With RPBE//r2SCAN+rVV10, we obtain for the removal of one surface atom as SrCl2(g) on SrO-terminated, hydroxylated and reconstructed tetragonal SrTiO3(001) surface with two-Sr-bridging OH and lattice OH, after exchanging 1.7 OH per nm² for Cl (A = 1.21 nm² per surface cell) (remark: not checked against measurements; an upper bound) a removal energy (at the easiest site found, with any ligands taken from the surface) of 3.07 eV.
Calculations on the removal of one surface atom as NH3(g) on β-Si3N4(10-10) with 4.5 NH2 and 4.5 NH per nm², after adsorbing 0.8 HCl per nm² (A = 1.32 nm² per surface cell) with HSE06//r2SCAN+rVV10 (remark: not checked against measurements; an upper bound) yield a removal energy (at the easiest site found, with any ligands taken from the surface) of 1.17 eV.
Calculations on the removal of one surface atom as SiI4(g) on initially bare Si(100), with buckled dimers (p(2×2)), after adsorbing 13.5 I per nm² (1.18 nm² cell) with RPBE//r2SCAN+rVV10 (remark: not checked against measurements; a rebuilt layer, which a real surface needn't reach; an upper bound) yield a removal energy (at the easiest site found, with any ligands taken from the surface) of -2.39 eV.
Calculations on the removal of one surface atom as CBr(g) on diamond(100)-(2×1), with one H on each dimer atom, after replacing 1.0 H per nm² by Br (1.01 nm² cell) with HSE06//r2SCAN+rVV10 (remark: not checked against measurements; an upper bound) yield a removal energy (at the easiest site found, with any ligands taken from the surface) of 9.58 eV.
Calculations on the removal of one surface atom as GeF(g) on partially F-substituted Ge(100)-(2×1) with one OH and one H per dimer and all OH on the same side of the row, 3.1 OH nm⁻² exchanged for F (A = 1.28 nm² per surface cell) with RPBE//r2SCAN+rVV10 (remark: not checked against measurements; an upper bound) yield a removal energy (at the easiest site found, with any ligands taken from the surface) of 3.63 eV.
With rev-vdW-DF2//r2SCAN+rVV10, we obtain for the removal of one surface atom as RuCl4(g) on bare Ru(10-10) following chlorine adsorption, 13.1 × 10¹⁴ cm⁻² Cl added (A = 0.92 nm² per surface cell) (remark: not checked against measurements; a rebuilt layer, which a real surface needn't reach; an upper bound; r2SCAN+rVV10's magnetism here may be an artefact) a removal energy (at the easiest site found, with any ligands taken from the surface) of 0.56 eV.
With r2SCAN+rVV10, we obtain for the removal of one surface atom as H2O(g) on rearranged form of hydroxylated hexagonal La2O3(0001), with OH, after adsorbing 3.3 HF per nm² (1.20 nm² cell) (remark: not checked against measurements; a rebuilt layer, which a real surface needn't reach; an upper bound) a removal energy (at the easiest site found, with any ligands taken from the surface) of 1.58 eV.
Calculations on the removal of one surface atom as MgBr2(g) on hydroxylated MgO(111) with 6.6 of its 13.1 bridging OH groups per nm² replaced by Br (A = 0.92 nm² per surface cell) with r2SCAN+rVV10 (remark: not checked against measurements; a rebuilt layer, which a real surface needn't reach; an upper bound) yield a removal energy (at the easiest site found, with any ligands taken from the surface) of 1.89 eV.